LiW₁₂Rh₆₀ [Imm2], no spin
functional: r2SCAN meta-GGA
ΔEf: -0.16 eV per atom

BiAuW₂O₈ [C2/m]
functional: r2SCAN+rVV10
mean atomic volume: 13.4 Å3/atom